First-principles data

* a-(Al$_2$O$_3$)$_{0.439}$(ZrO$_2$)$_{0.36}$(TiO$_2$)$_{0.201}$: r2SCAN+rVV10 (remark: a learned potential made the glass) average BEC of Al 2.96 e, average BEC of O -2.16 e, average BEC of Ti 4.41 e, average BEC of Zr 4.86 e
* a-Si$_{0.89}$Al$_{0.11}$O$_{1.08}$N$_{0.58}$: r2SCAN+rVV10 (remark: a learned potential made the glass) average BEC of Al 2.74 e, average BEC of N -2.13 e, average BEC of O -1.78 e, average BEC of Si 3.20 e
* a-In$_{11}$Ge$_{19}$Se$_{70}$ (at.%): r2SCAN+rVV10 (remark: a learned potential made the glass) average BEC of Ge 2.46 e, average BEC of In 2.80 e, average BEC of Se -1.11 e
* a-Ge$_{22}$Te$_{46}$Se$_{32}$ (at.%): r2SCAN+rVV10 (remark: a learned potential made the glass) average BEC of Ge 2.40 e, average BEC of Se -1.51 e, average BEC of Te -0.08 e